Simulation summary

According to r2SCAN+rVV10, the reaction C4H7O* + H2 → butanal + H* at a full inhibitor layer of butanal (bound by butanal → C4H7O* + ½ H2; 5.6 per nm²) on bare TiN(100) (1.78 nm² cell) (remark: this method missed its lab check on layers' densities and losses) has a reaction barrier from the adsorbed state of 0.85 eV, an apparent activation energy relative to the separated reactants of 0.73 eV, an energy change of reaction from isolated reactants to adsorbed products of 0.52 eV, a ΔE, separated reactants → separated products of 1.76 eV and a product desorption energy of 1.24 eV.
According to optB88-vdW//r2SCAN+rVV10, the reaction Hf(NMe2)4 → C8H23HfN4* + H* (by C-H scission; Hf(NMe2)4 = tetrakis(dimethylamido)hafnium) at a full inhibitor layer of benzenethiol (bound by PhSH → C6H5S* + ½ H2; 1.9 per nm²) on bare Ru(0001) (1.57 nm² cell) (remark: not checked against measurements; the inhibitors move aside, over an unknown barrier) has an apparent activation energy relative to the separated reactants of -0.25 eV, a reaction barrier from the adsorbed state of 0.76 eV, an ETS(inhibited) − ETS(uninhibited), each at its best site of 2.47 eV and an energy change of reaction from isolated reactants to adsorbed products of -0.50 eV.
At the transition-state theory on optB88-vdW//r2SCAN+rVV10 level, the reaction CHO2* + H2O → HCOOH + OH* at a full inhibitor layer of HCOOH (bound by HCOOH + OH* → CHO2* + H2O; 6.7 per nm²) on amorphous HfO2 surface with an OH density of 6.7 nm⁻² (1.19 nm² slab cell, gas phase at 10 Pa) (remark: r2SCAN+rVV10 missed its lab check on layers' densities and losses; one patch of a glass that a learned potential made; with estimated vibrations) shows an Arrhenius activation energy for desorption of the gaseous product at 250 °C of 0.71 eV and a log10 of the desorption rate constant of the gaseous product in s⁻¹ at 250 °C of 11.7.
At the transition-state theory on r2SCAN+rVV10 level, the reaction [C8H18O3P]* + Mo(CO)6 → [C8H18O3P]Mo(CO)5* + CO at a full inhibitor layer of octylphosphonic acid (bound by OctPO3H2 → PC8H18O3* + ½ H2; 5.9 per nm²), less one molecule per cell, on clean Mo(110) surface (1.54 nm² slab cell, gas phase at 10 Pa) (remark: not checked against measurements; from a constrained structure, not a true saddle; the final products' energy is unknown; the reference layer relaxed to a lower form; with estimated vibrations) shows a base-10 logarithm of the per-site net rate in s⁻¹ at 150 °C, assuming no competing reactions of -64.4, a base-10 logarithm of the per-site net rate in s⁻¹ at 250 °C, assuming no competing reactions of -52.8 and a base-10 logarithm of the per-site net rate in s⁻¹ at 350 °C, assuming no competing reactions of -44.9.
At the transition-state theory on optB88-vdW//r2SCAN+rVV10 level, the reaction [C4H9S]* + SiH2(NEt2)2 → NEt2* + [C4H9S]SiH2(NEt2) (SiH2(NEt2)2 = bis(diethylamino)silane) at a full inhibitor layer of butanethiol (bound by BuSH → C4H9S* + ½ H2; 6.1 per nm²), less one molecule per cell, on clean W(110) surface (1.48 nm² slab cell, gas phase at 10 Pa) (remark: not checked against measurements; from a constrained structure, not a true saddle; the final products' energy is unknown; the reference layer relaxed to a lower form; with estimated vibrations) shows a base-10 logarithm of the per-site net rate in s⁻¹ at 150 °C, assuming no competing reactions of -49.2, a base-10 logarithm of the per-site net rate in s⁻¹ at 250 °C, assuming no competing reactions of -40.5 and a base-10 logarithm of the per-site net rate in s⁻¹ at 350 °C, assuming no competing reactions of -34.5.
According to transition-state theory on r2SCAN+rVV10, the reaction C10H23Si* + H2 → C10H24Si + H* at a full inhibitor layer of (dimethylamino)dimethyl(octyl)silane (bound by SiMe2(nOct)(NMe2) + H* → SiC10H23* + C2H7N; 0.7 per nm²) on methyl-terminated amorphous SiO2 with residual OH (2.8 Si-CH3 and 1.4 OH per nm²), a model of SiOCH (1.45 nm² slab cell, gas phase at 10 Pa) (remark: this method missed its lab check on layers' densities and losses; crowded by its periodic images; one patch of a glass that a learned potential made; the slab may have a lower form) has an Ea(from adsorbed state, 250 °C) in the Arrhenius rate law of 2.61 eV, a log₁₀ of the Arrhenius prefactor for the surface reaction starting from the adsorbed state, in s⁻¹, at 250 °C of 11.0, a log10 of the forward rate constant from the adsorbed state (s⁻¹) at 250 °C of -14.1, a log10 kr (reverse reaction, kr in s⁻¹) at 250 °C of -2.9 and a log10 γ (γ = reaction probability per collision) at 250 °C of -27.2.
According to r2SCAN+rVV10, the reaction [C2H3O2]* + Ru(EtCp)(dmpd) → dmpd* + [C2H3O2]Ru(EtCp)* (Ru(EtCp)(dmpd) = (2,4-dimethylpentadienyl)(ethylcyclopentadienyl)ruthenium) at a full inhibitor layer of acetic acid (bound by AcOH → C2H3O2* + ½ H2; 6.7 per nm²) on clean Cu(111) surface (1.48 nm² surface unit cell) (remark: not checked against measurements; a surface atom is drawn up, over an unknown barrier; from a constrained structure, not a true saddle) has an apparent activation energy relative to the separated reactants of 4.07 eV and a reaction barrier from the adsorbed state of 4.51 eV.
According to transition-state theory on rev-vdW-DF2//r2SCAN+rVV10, the reaction C2H3O2* + H2O → AcOH + OH* at a full inhibitor layer of acetic acid (bound by AcOH → C2H3O2* + H*; 3.2 per nm²) on bare C54 TiSi2(001) surface (1.57 nm² slab cell, gas phase at 10 Pa) (remark: r2SCAN+rVV10 missed its lab check on layers' densities and losses; includes a rearrangement of the surface; the loss may only thin the layer; the slab has a lower form) has a base-10 logarithm of the per-site net rate in s⁻¹ at 150 °C, assuming no competing reactions of -6.5, a base-10 logarithm of the per-site net rate in s⁻¹ at 250 °C, assuming no competing reactions of -4.3, a base-10 logarithm of the per-site net rate in s⁻¹ at 350 °C, assuming no competing reactions of -2.7 and a base-10 logarithm of the per-site net rate in s⁻¹ at 450 °C, assuming no competing reactions of -1.6.
According to transition-state theory on HSE06-D3(BJ)//r2SCAN+rVV10, the reaction O-H* + Ru(tmm)(CO)3 → O-Ru(CO)3(tmm·H)* (Ru(tmm)(CO)3 = tricarbonyl(trimethylenemethane)ruthenium) at a full inhibitor layer of bis(dimethylamino)dimethylsilane (bound by SiMe2(NMe2)2 + H* → SiC4H12N* + C2H7N; 2.0 per nm²) on amorphous MoO3 with 4.1 × 10¹⁴ OH/cm² (model of Mo native oxide) (1.46 nm² slab cell, gas phase at 10 Pa) (remark: not checked against measurements; a structure isn't fully relaxed; from a constrained structure, not a true saddle; one patch of a glass that a learned potential made; with estimated vibrations) has an Ea(from adsorbed state, 250 °C) in the Arrhenius rate law of 1.72 eV, a log10 of the forward rate constant from the adsorbed state (s⁻¹) at 250 °C of -3.4, a log10 kr (reverse reaction, kr in s⁻¹) at 250 °C of 3.0 and a log10 of forward reaction events per site per second at 250 °C, disregarding the reverse reaction of -12.6.
At the optB88-vdW//r2SCAN+rVV10 level, the reaction Ru(EtCp)(C7H8)* + H2 → RuH(C7H8)* + EtCpH on wurtzite CoO(0001) with 5.7 bridging OH per nm² (a model of cobalt's native oxide), carrying the product of Ru(EtCp)2 → C14H17Ru* + H* (by C-H scission, and then H2O leaves to the gas, taking the surface's OH with it) (1.40 nm² cell) (remark: not checked against measurements; a higher saddle may lie on the way; a lower path may exist; a spin crossing wasn't calculated; the precursor's own reaction is doubtful; this method nearly closes the oxide's gap) shows a reaction barrier from the adsorbed state of 1.35 eV and an apparent activation energy relative to the separated reactants of 1.22 eV.